DFT results

Q: What does ωB97X-D3(BJ) give for gaseous Fe(acac)2⁺ (sextet, cation of: bis(acetylacetonato)iron)?
A: The q_Hirshfeld(Fe) is 0.72 e, the Hirshfeld charge on each acetylacetonato ligand is 0.14 e, the integrated spin density on the Fe atom (Hirshfeld partitioning) is 4.16 and the Hirshfeld spin population on each acetylacetonato ligand is 0.42.

Q: What does r2SCAN molecular dynamics give for the recoil ejection of SiF2 from the surface of slab of Si0.5Ge0.5(100)-(2×1) with each dimer atom capped by a single H and HF subsequently added at an areal density of 1.6 nm⁻² (kick along the outward normal to the group SiF2 as a whole, which has 1 Si-Si and 1 Si-Ge bonds to the surface and whose Si lies 1.45 Å below the highest atom, 1.22 nm² cell at 0 K, one trajectory after a recoil of 4.909 eV)?
A: The E_kin,⊥(SiF2) at t = 14.8 fs is 4.02 eV, the E_kin,⊥(SiF2) at t = 29.8 fs is 2.58 eV, the E_kin,⊥(SiF2) at t = 52.3 fs is 1.01 eV, the E_kin,⊥(SiF2) at t = 107.8 fs is 0.06 eV, the E_kin,⊥(SiF2) at t = 236.8 fs is 0.09 eV and the E_kin,⊥(SiF2) at t = 341.8 fs is 0.07 eV.

Task: estimate the r2SCAN result for Ir in Fm-3m (relaxed [111] tensile loading at a fixed hydrostatic pressure of 4 GPa, with the pressurized crystal as the stress and strain reference).
Answer: spacing of the Ir-Ir neighbours stretched most by the load at 0% strain in tension 2.708 Å, spacing of the Ir-Ir neighbours stretched most by the load at 1% strain in tension 2.725 Å, spacing of the Ir-Ir neighbours stretched most by the load at 2.5% strain in tension 2.750 Å, spacing of the Ir-Ir neighbours stretched most by the load at 5% strain in tension 2.792 Å and spacing of the Ir-Ir neighbours stretched most by the load at 7.5% strain in tension 2.835 Å

Task: estimate the ωB97M-V//r2SCAN+rVV10 result for the etch step (*Ge)GeCl3 + Cl2(g) → *GeCl + GeCl4(g) (Cl2 breaking the last Ge-Ge back bond; once the site has reacted with 2 Cl2) on Ge(100) 2×1 with both atoms of every dimer bearing one Cl (surface unit cell of 1.28 nm²) (remark: not checked against measurements; includes the strain of a crowded layer).
Answer: reaction energy from the separated reactants to the separated products -3.00 eV